r2SCAN+U run on FeBa₂SbO₆ (Fm3̄m) finished: E_f = -2.4 eV/atom
r2SCAN + SOC run on W₂LuCsO₈ (P2/c), electron carriers (remark: The electrons are so heavy that they may hop rather than move in bands, which the calculation assumes) finished: peak τ-scaled power factor σS²/τ at room temperature = 7.7 ×10¹⁰ W/(m K² s), peak τ-scaled power factor σS²/τ at 600 K = 9.9 ×10¹⁰ W/(m K² s), peak τ-scaled power factor σS²/τ at 900 K = 9.1 ×10¹⁰ W/(m K² s)